compound; space group; theory; ΔEf [eV atom⁻¹]
orthorhombic Na2MoO2F4·H2O; P212121, no. 19; r2SCAN+rVV10; -2.33
tetragonal Cl4ReSeTe; I-4, no. 82; r2SCAN+rVV10; -0.76
Eu3VO6; Cmc21; r2SCAN; -3.17
hexagonal Ir6ScSi4; P-6m2, no. 187; r2SCAN; -0.86